formula	symmetry	method	result
calcium chromium nitride Ca3CrN3	Cmcm, No. 63	DFT-r2SCAN	single-axis rms displacement u_rms (Ca, 298 K) 0.080 angstrom; single-axis rms displacement u_rms (Cr, 298 K) 0.065 angstrom; single-axis rms displacement u_rms (N, 298 K) 0.084 angstrom
LaYO2(CN2)	P3m1	DFT-r2SCAN	single-axis rms displacement u_rms (La, 298 K) 0.075 angstrom; single-axis rms displacement u_rms (Y, 298 K) 0.076 angstrom; single-axis rms displacement u_rms (C, 298 K) 0.091 angstrom; single-axis rms displacement u_rms (O, 298 K) 0.087 angstrom; single-axis rms displacement u_rms (N, 298 K) 0.109 angstrom
intermetallic RhSn2	Cmce, No. 64	DFT-r2SCAN	single-axis rms displacement u_rms (Rh, 298 K) 0.077 angstrom; single-axis rms displacement u_rms (Sn, 298 K) 0.079 angstrom
Nb2PS10	P21212, No. 18	r²SCAN+rVV10	single-axis rms displacement u_rms (Nb, 298 K) 0.105 angstrom; single-axis rms displacement u_rms (P, 298 K) 0.119 angstrom; single-axis rms displacement u_rms (S, 298 K) 0.132 angstrom
calcium zinc phosphide CaZn2P2	P-3m1, No. 164	DFT-r2SCAN	single-axis rms displacement u_rms (Ca, 298 K) 0.090 angstrom; single-axis rms displacement u_rms (Zn, 298 K) 0.096 angstrom; single-axis rms displacement u_rms (P, 298 K) 0.080 angstrom
RbBa2N15	P2/c, No. 13	DFT-r2SCAN	single-axis rms displacement u_rms (Rb, 298 K) 0.161 angstrom; single-axis rms displacement u_rms (Ba, 298 K) 0.117 angstrom; single-axis rms displacement u_rms (N, 298 K) 0.153 angstrom
ytterbium aluminum silicide Yb2AlSi2	P4/mbm, No. 127	DFT-r2SCAN	single-axis rms displacement u_rms (Yb, 298 K) 0.075 angstrom; single-axis rms displacement u_rms (Al, 298 K) 0.093 angstrom; single-axis rms displacement u_rms (Si, 298 K) 0.077 angstrom
Sc2Tl2TeS6	C2/m, No. 12	r²SCAN+rVV10	single-axis rms displacement u_rms (Tl, 298 K) 0.167 angstrom; single-axis rms displacement u_rms (Sc, 298 K) 0.108 angstrom; single-axis rms displacement u_rms (Te, 298 K) 0.106 angstrom; single-axis rms displacement u_rms (S, 298 K) 0.110 angstrom
Ba6TeS4	Cmcm, No. 63	r²SCAN+rVV10	single-axis rms displacement u_rms (Ba, 298 K) 0.111 angstrom; single-axis rms displacement u_rms (Te, 298 K) 0.130 angstrom; single-axis rms displacement u_rms (S, 298 K) 0.111 angstrom
CuSm3SiS7	P63, No. 173	DFT-r2SCAN	single-axis rms displacement u_rms (Sm, 298 K) 0.083 angstrom; single-axis rms displacement u_rms (Cu, 298 K) 0.104 angstrom; single-axis rms displacement u_rms (Si, 298 K) 0.079 angstrom; single-axis rms displacement u_rms (S, 298 K) 0.086 angstrom
intermetallic CaAu3Al7	R-3c, No. 167	DFT-r2SCAN	single-axis rms displacement u_rms (Ca, 298 K) 0.086 angstrom; single-axis rms displacement u_rms (Au, 298 K) 0.075 angstrom; single-axis rms displacement u_rms (Al, 298 K) 0.090 angstrom
Ba2Co(BO3)2	C2/m	r²SCAN+U	single-axis rms displacement u_rms (Ba, 298 K) 0.090 angstrom; single-axis rms displacement u_rms (Co, 298 K) 0.086 angstrom; single-axis rms displacement u_rms (B, 298 K) 0.083 angstrom; single-axis rms displacement u_rms (O, 298 K) 0.102 angstrom
MgFeO3	R-3	r²SCAN+U	single-axis rms displacement u_rms (Mg, 298 K) 0.073 angstrom; single-axis rms displacement u_rms (Fe, 298 K) 0.059 angstrom; single-axis rms displacement u_rms (O, 298 K) 0.072 angstrom
LaBO3	Pnma	DFT-r2SCAN	single-axis rms displacement u_rms (La, 298 K) 0.071 angstrom; single-axis rms displacement u_rms (B, 298 K) 0.076 angstrom; single-axis rms displacement u_rms (O, 298 K) 0.091 angstrom
AlCu2BS4	I-4, No. 82	DFT-r2SCAN	single-axis rms displacement u_rms (Cu, 298 K) 0.107 angstrom; single-axis rms displacement u_rms (Al, 298 K) 0.081 angstrom; single-axis rms displacement u_rms (B, 298 K) 0.080 angstrom; single-axis rms displacement u_rms (S, 298 K) 0.077 angstrom
Ca3SbP	Pnma, No. 62	r²SCAN+rVV10	single-axis rms displacement u_rms (Ca, 298 K) 0.129 angstrom; single-axis rms displacement u_rms (Sb, 298 K) 0.122 angstrom; single-axis rms displacement u_rms (P, 298 K) 0.098 angstrom
AgBa4Sb3O12	Im-3m, No. 229	DFT-r2SCAN	single-axis rms displacement u_rms (Ag, 298 K) 0.075 angstrom; single-axis rms displacement u_rms (Ba, 298 K) 0.087 angstrom; single-axis rms displacement u_rms (Sb, 298 K) 0.059 angstrom; single-axis rms displacement u_rms (O, 298 K) 0.112 angstrom
EuOHBr	C2/m, No. 12	DFT-r2SCAN	single-axis rms displacement u_rms (Eu, 298 K) 0.126 angstrom; single-axis rms displacement u_rms (O, 298 K) 0.131 angstrom; single-axis rms displacement u_rms (H, 298 K) 0.213 angstrom; single-axis rms displacement u_rms (Br, 298 K) 0.139 angstrom
CoTe6O13	P-1	r²SCAN+U	single-axis rms displacement u_rms (Co, 298 K) 0.087 angstrom; single-axis rms displacement u_rms (Te, 298 K) 0.090 angstrom; single-axis rms displacement u_rms (O, 298 K) 0.107 angstrom
Ba12FeSi3S20	Pm	r²SCAN+rVV10	single-axis rms displacement u_rms (Ba, 298 K) 0.106 angstrom; single-axis rms displacement u_rms (Fe, 298 K) 0.094 angstrom; single-axis rms displacement u_rms (Si, 298 K) 0.089 angstrom; single-axis rms displacement u_rms (S, 298 K) 0.112 angstrom
spinel CdCr2S4	Fd-3m	DFT-r2SCAN	single-axis rms displacement u_rms (Cd, 298 K) 0.095 angstrom; single-axis rms displacement u_rms (Cr, 298 K) 0.078 angstrom; single-axis rms displacement u_rms (S, 298 K) 0.083 angstrom
intermetallic ScCu4In	F-43m, No. 216	DFT-r2SCAN	single-axis rms displacement u_rms (Sc, 298 K) 0.084 angstrom; single-axis rms displacement u_rms (Cu, 298 K) 0.082 angstrom; single-axis rms displacement u_rms (In, 298 K) 0.080 angstrom
hexagonal GaPtMn	-	DFT-r2SCAN	single-axis rms displacement u_rms (Mn, 298 K) 0.087 angstrom; single-axis rms displacement u_rms (Pt, 298 K) 0.084 angstrom; single-axis rms displacement u_rms (Ga, 298 K) 0.094 angstrom
pyrostilpnite Ag3SbS3	-	DFT-r2SCAN	single-axis rms displacement u_rms (Ag, 298 K) 0.192 angstrom; single-axis rms displacement u_rms (Sb, 298 K) 0.136 angstrom; single-axis rms displacement u_rms (S, 298 K) 0.143 angstrom
lithium yttrium hafnium sulfide Li3Y3HfS8	R-3m, No. 166	DFT-r2SCAN	single-axis rms displacement u_rms (Li, 298 K) 0.187 angstrom; single-axis rms displacement u_rms (Y, 298 K) 0.093 angstrom; single-axis rms displacement u_rms (Hf, 298 K) 0.090 angstrom; single-axis rms displacement u_rms (S, 298 K) 0.092 angstrom
Ga2Ca2Se2S3	P-3m1, No. 164	r²SCAN+rVV10	single-axis rms displacement u_rms (Ca, 298 K) 0.099 angstrom; single-axis rms displacement u_rms (Ga, 298 K) 0.103 angstrom; single-axis rms displacement u_rms (Se, 298 K) 0.100 angstrom; single-axis rms displacement u_rms (S, 298 K) 0.103 angstrom
SrFeF4	I4/mcm	r²SCAN+U	single-axis rms displacement u_rms (Sr, 298 K) 0.093 angstrom; single-axis rms displacement u_rms (Fe, 298 K) 0.121 angstrom; single-axis rms displacement u_rms (F, 298 K) 0.134 angstrom
NiSi2P3	Imm2, No. 44	DFT-r2SCAN	single-axis rms displacement u_rms (Ni, 298 K) 0.082 angstrom; single-axis rms displacement u_rms (Si, 298 K) 0.077 angstrom; single-axis rms displacement u_rms (P, 298 K) 0.077 angstrom
V2Sr3H2O5	Immm, No. 71	DFT-r2SCAN	single-axis rms displacement u_rms (Sr, 298 K) 0.074 angstrom; single-axis rms displacement u_rms (V, 298 K) 0.058 angstrom; single-axis rms displacement u_rms (O, 298 K) 0.079 angstrom; single-axis rms displacement u_rms (H, 298 K) 0.144 angstrom
Cu2AgAsS4	I-42m, No. 121	DFT-r2SCAN	single-axis rms displacement u_rms (Ag, 298 K) 0.159 angstrom; single-axis rms displacement u_rms (Cu, 298 K) 0.137 angstrom; single-axis rms displacement u_rms (As, 298 K) 0.089 angstrom; single-axis rms displacement u_rms (S, 298 K) 0.108 angstrom
intermetallic CaPdIn	Pnma, No. 62	DFT-r2SCAN	single-axis rms displacement u_rms (Ca, 298 K) 0.109 angstrom; single-axis rms displacement u_rms (Pd, 298 K) 0.107 angstrom; single-axis rms displacement u_rms (In, 298 K) 0.100 angstrom
ScK2Si4O10F	I4/m, No. 87	DFT-r2SCAN	single-axis rms displacement u_rms (K, 298 K) 0.120 angstrom; single-axis rms displacement u_rms (Sc, 298 K) 0.070 angstrom; single-axis rms displacement u_rms (Si, 298 K) 0.073 angstrom; single-axis rms displacement u_rms (O, 298 K) 0.110 angstrom; single-axis rms displacement u_rms (F, 298 K) 0.133 angstrom